[ensemble Monte Carlo (on r2SCAN's valleys corrected by HSE06, with an input set by hand)] wurtzite-kesterite ZnAg2SiS4, bands: hse06, direction: fastest, kelvin: 300, field: 100, length: 50, mass: 0.25 (remark: with an input chosen by hand): average electron velocity over the first 50 nm at 100 kV/cm = 1.53 10⁷ cm/s, Monte Carlo electron mobility along the field = 250 cm2/V·s